Calculated properties

Compound; Case; Theory; Remark; Result
NO(a) → N(a) + O(a) dissociation step on the Al/Ni-terminated NiAl(110) facet; -; r²SCAN+rVV10//rev-vdW-DF2; the same calculation in rev-vdW-DF2 missed its lab check; activation barrier from the adsorbed reactant 0.28 eV
wurtzite-type GaN with scandium substituted on 25% of the cation sites; (0001) film, equibiaxial strain -3%, one SQS realization (Ga36Sc12N48), lowest unconstrained path found for polarization switching in 48 f.u.; PBEsol; not checked against measurements; switching barrier 100.5 meV per formula unit
(111)-stacked superlattice of perovskite-structured SrTiO3 and CaTiO3; stacking: 2/2 cation planes, applied stress: none, space group: P1; HSE06 on r²SCAN+rVV10 geometries; not checked against measurements; computed band gap 3.76 eV
AlN(0001) fully covered by NH2 and NH3 in a 3:1 ratio, one per top Al site; MoO2Br2 adsorbed, simulation cell cross-section 1.00 nm²; rev-vdW-DF2//r²SCAN+rVV10; "not checked against measurements; includes a surface proton's move; the polar slab has an unscreened field"; molecular adsorption energy (negative if bound) -0.59 eV
atomic H adsorbed on Mo(110) precovered with 5.3 Br per nm²; 1.12 nm² cell; RPBE//rev-vdW-DF2; the same calculation in rev-vdW-DF2 missed its lab check on clean surfaces; "formation energy (against H2(g)) -0.44 eV; change in adsorption energy from the clean surface (positive if weaker) 0.14 eV"
isolated neutral Ga–Sb diatomic system; lowest electronic state found, positive when Sb carries the partial positive charge; scalar-relativistic r²SCAN; -; "dipole moment (0.7 Å apart) 1.48 D; dipole moment (0.8 Å apart) -0.92 D; dipole moment (0.9 Å apart) -0.12 D; dipole moment (1 Å apart) 0.11 D; dipole moment (1.1 Å apart) 0.02 D; dipole moment (1.2 Å apart) -0.18 D"
amorphous Al2O3 with 7.2×10¹⁴ OH/cm²; "reaction O-[C3H9Si]* + MoOF4 → O-MoOF3* + [C3H9Si]F at a full inhibitor layer of (dimethylamino)trimethylsilane (bound by SiMe3(NMe2) + H* → SiC3H9* + C2H7N; 2.7 per nm²), less one molecule per cell,, lateral cell area 1.11 nm², under 10 Pa of gas"; transition-state theory on HSE06-D3(BJ)//r²SCAN+rVV10; "not checked against measurements; an unconfirmed saddle; one patch of a glass that a learned potential made; the slab has a lower form; with estimated vibrations"; log10 of the rate constant of the reaction from the adsorbed state in s⁻¹ (400 °C) 3.3
single copper adatom on copper (100) with lead on a quarter of the top-layer lattice sites; -; r²SCAN+rVV10; "this method missed its lab check on metal adatoms; the added element's arrangement is assumed; one such structure, met by chance"; adsorption energy from the free atom, once it has entered or rearranged the surface -3.819 eV
gas-to-solid reaction forming one MoSi2(s) from MoCl5(g) and 13/2 SiH2Cl2(g), with 9/2 SiCl4(g) and 13/2 H2(g) as by-products; -; CCSD(T) with measured sublimation enthalpies and rev-vdW-DF2's formation energy of the solid; -; reaction enthalpy at 298 K -6.91 eV
orthorhombic Hf0.5Zr0.5O2(100) film on an amorphous SiO2 substrate; "Hf atom (bonded to 7 O at 2.02 to 2.25 Å; 6.4 Å into the orthorhombic Hf0.5Zr0.5O2 from the interface) in a stack"; PBEsol ΔSCF on HSE06 geometries; "atoms' shifts narrowly missed their lab check; one small model of the interface; the alloy is an ordered stand-in; the frozen core made Hf's shifts 21% too large in test molecules"; "core-level Hf 4f binding-energy shift (relative to the mean line inside the orthorhombic Hf0.5Zr0.5O2) 0.00 eV; initial-state part of the Hf 4f shift (relative to the mean line inside the orthorhombic Hf0.5Zr0.5O2) 0.00 eV; final-state (screening) part of the Hf 4f shift (relative to the mean line inside the orthorhombic Hf0.5Zr0.5O2) 0.00 eV"
B_i at the (211) twin in C11b WSi2; solute coverage of one atom per 0.85 nm²; r2SCAN; not checked against measurements; "Rice-Wang change in the work of separation per solute atom (negative if embrittling) (solute at its most stable site on either fracture surface) -1.05 eV; change in the work of separation per area (solute at its most stable site on either fracture surface) -0.20 J/m²; free-surface segregation energy from an interstitial site in bulk WSi2 (negative if bound) (solute at its most stable site on either fracture surface) -3.16 eV"
interstitial H near the interface of Al2O3 on GaN(0001); 3.5 Å into the GaN from interface 2, the N face, (000-1), of GaN against Al2O3, bonded to 1 N at charge +1, bonded to 3 Ga at charge -1; HSE06; "one site in one model; the H stays a proton, with its electrons on the stack's own atoms"; "net spin moment (charge state 0) 1 μB; length of the H atom's shortest bond, to N (charge state 0) 1.042 Å; intrinsic atomic orbital (IAO) charge of the H atom (charge state 0) 0.21 e; largest Hirshfeld spin of one atom, on Ga (charge state 0) 0.31 μB"
amorphous SiO2 with 4.1×10¹⁴ OH/cm²; MoOF4 adsorbed, simulation cell cross-section 1.45 nm²; r²SCAN+rVV10; "one patch of a glass that a learned potential made; the slab has a lower form"; "shortest distance from the molecule's Mo to the surface's O 2.35 Å; shortest distance from the molecule's F to the surface's H 1.87 Å; elongation of the molecule's most stretched Mo-F bond on adsorption 3 %; net Bader charge of the adsorbed molecule -0.07 e"
Sr substituting for Hf paired with an O vacancy at the 180° domain wall on (010) in polar orthorhombic (Pca2₁) HfO2; DW with no tetragonal-mode reversal or polar-layer shift, charge state 0, complex at (0, 0, 0) and (0.25, -0.25, -0.25) of the nonpolar parent, 3-coordinate O site, 53 Å² of DW per complex; r²SCAN on r²SCAN+rVV10 geometries; "not checked against measurements; the defect's form is only metastable; the defect changes its form as the wall passes"; size of its energy difference between the two domains 0.396 eV
gas-phase reaction W(OEt)6 + H2O → W(OH)(OEt)5 + EtOH; -; ωB97M-V//PBE0-D3(BJ); "not checked against measurements; the barrier from the reactants' complex may be much higher"; "activation enthalpy at 298 K (one step, from separated reactants) 61.2 kJ/mol; Gibbs energy of activation at 298 K and 1 bar (one step, from separated reactants) 117 kJ/mol; Gibbs energy of activation at 500 K and 1 bar (one step, from separated reactants) 153 kJ/mol; Gibbs energy of activation at 700 K and 1 bar (one step, from separated reactants) 189 kJ/mol"
amorphous InGaZnO4 of low density (5.24 g/cm³); Ga atom (bonded to 4 O at 1.86 to 1.92 Å), defect-free, quenched sample 2; LAK on r²SCAN geometries; "such values missed their lab check; a learned potential made the glass"; quadrupole coupling C_Q of ⁷¹Ga 25.6 MHz